DFT results

SrGeS2 (P4/mmm) | LDA (VWN) | calculated VBM–CBM gap: 0.7 eV
V4MnRu (P4/mmm, #123) | DFT-PBEsol | calculated VBM–CBM gap: 0.0 eV
Zr2Co2Ni (Immm, #71), +0.8% biaxial strain in the (001) plane | MACE-MPA-0 (machine-learned potential) | volume: 15 Å3/atom
Ni3N (P6322), +2% biaxial strain in the (10-10) plane | DFT-PBEsol | D(E) averaged from about 0.2 eV below to about 0.2 eV above EF: 0.612 states/eV per atom | strain energy per atom: 7.133 meV/atom | average in-plane stress (tensile positive): 5.909 GPa
LuAg2O4 (I41/a, #88), on the lattice of LuCu2O4 | DFT-PBEsol (remark: doubtful: the cells may be in different spin or electronic states, so their differences needn't come from the stated change) | D(E) averaged from about 0.4 eV below to about 0.4 eV above EF: 0.486 states/eV per atom
ZrCo5 (Cmmm, #65) | MACE-MPA-0 (machine-learned potential) | Hill-averaged shear modulus GH: 81.11 GPa | Young's modulus (Voigt–Reuss–Hill average): 212.1 GPa | relative energy E_rel (reference: F-43m structure): 56.89 meV/atom | Poisson's ratio (Voigt–Reuss–Hill average): 0.308 | polycrystalline longitudinal elastic wave velocity vl: 5.856 km/s | transverse wave speed cT in a polycrystalline solid: 3.086 km/s
Cs3K2AuBi2 (R-3m), +5.4% shear strain between [0001] and [11-20] | DFT-PBEsol | hole conductivity effective mass (directional harmonic mean): 0.851 m0 | strain energy per atom: 1.795 meV/atom | stress in shear: 0.260 GPa
RuPd2NiSi4 (Pm, #6) | PET-MAD-S 1.6 (machine-learned potential) | volume: 14 Å3/atom
La3IrNi2Pb3 (P-62m, #189), -0.75% biaxial strain in the (0001) plane | r²SCAN-L | D(E) averaged from about 0.2 eV below to about 0.2 eV above EF: 0.489 states/eV per atom
Ca2SiTe4 (Imma), Imma order with 46% unlike pairs | MACE-MPA-0 (machine-learned potential) | formation energy: -0.7 eV atom⁻¹
GaAl6N4As3 (R3m, #160) | DFT-PBEsol | volume: 15 Å3/atom
Sc2AlNbO7 (C2/m, #12), C2/m order with 0% unlike pairs | optPBE-vdW | relative energy vs. Cm ordering: 78.97 meV/atom
cubic perovskite BaBiO3, at 4 GPa | DFT-PBEsol | reflectance at 589 nm: 4.071 % | refractive index n (λ = 589 nm): 1.496 | extinction coefficient κ (λ = 589 nm): 0.090 | refractive index n (λ = 193 nm): 2.389 | extinction coefficient κ (λ = 193 nm): 1.181
CsCl-type FeAl, -0.8% biaxial strain in the (111) plane | DFT-PBEsol | net magnetic moment μ: 0.3 μB per atom
Ga4NbSe8 (C2/m, #12) | DFT-PBEsol | volume: 24 Å3/atom
AlPS2Se2 (P1, #1) | AFQMC | cohesive energy per atom: 3.641 eV atom⁻¹
ZrAgZn (P-62m), +1.2% shear strain between [0001] and [1-100] | DFT-PBEsol | D(E) averaged from about 0.2 eV below to about 0.2 eV above EF: 0.812 states/eV per atom | strain energy per atom: 0.332 meV/atom | stress in shear: 0.537 GPa
Fe5SbAs3 (Imm2) | DFT-PBEsol | longest Sb bond length in the first coordination shell: 2.592 Å
V4AuAlGe2 (P-6m2, #187) | OFR2 | volume: 14 Å3/atom
Zr6GaSi (P-6m2, #187) | vdW-DF3-opt2 (remark: doubtful: it includes the strain energy of another functional's geometry) | formation energy: -0.4 eV atom⁻¹
C10H24Cu2N4O8 (P-1), at 2 GPa | TPSS (remark: not the ground state; doubtful) | effective mass of electrons: 3.39 m0
IrCo3Ag3Cu (P-4m2) | LAK | net magnetic moment μ: 0.9 μB per atom
Cu3AgO4 (P2, #3) | DFT-PBEsol | calculated VBM–CBM gap: 0.0 eV
γ-TiAl (P4/mmm, #123), +1.5% uniaxial strain along [110] | EAM (force field) | lowest optical phonon frequency at Γ (imaginary shown as negative): 150.4 cm^-1
Bi4Se3Te3 (R3m), +2.4% uniaxial strain along [11-20] | DFT (LDA) | calculated VBM–CBM gap: 0.2 eV
PdAg2Sn4 (C2/m, #12) | OFR2 | D(E) averaged from about 0.2 eV below to about 0.2 eV above EF: 0.360 states/eV per atom
La2Y3ScO9 (P3m1, #156) | MS1 | calculated smallest direct gap: 4.003 eV
HgReF6 (R-3) | DFT-PBEsol | reflectance at 589 nm: 2.485 % | refractive index n (λ = 589 nm): 1.374 | extinction coefficient κ (λ = 589 nm): 0.002 | refractive index n (λ = 193 nm): 1.293
Si3GeSn2 (P3m1), -2% biaxial strain in the (0001) plane | LAK | D(E) averaged from about 0.4 eV below to about 0.4 eV above EF: 0.141 states/eV per atom
Ba3FeTa2O9 (P-3m1, #164), -1.5% biaxial strain in the (0001) plane | DFT-r2SCAN | volume: 13 Å3/atom
Cs2PbF2Br4 (C2/m) | DFT (LDA) (remark: doubtful: it includes the strain energy of another functional's geometry) | formation energy: -1.8 eV atom⁻¹
ScRhH6 (R-3m, #166) | PET-OMat-S (machine-learned potential) | C44: 15.73 GPa | Poisson's ratio (Voigt–Reuss–Hill average): 0.280 | polycrystalline longitudinal elastic wave velocity vl: 5.593 km/s | transverse wave speed cT in a polycrystalline solid: 3.093 km/s | Debye temperature (elastic): 527.2 K